Computed values

orthorhombic lithium silver chloride LiAgCl2 in #31; r2SCAN meta-GGA; polycrystalline transverse sound velocity: 1.181 km/s; Debye temperature derived from elastic moduli: 139.9 K
B20 cobalt monosilicide in #198; B3LYP; calculated band gap: 0.59 eV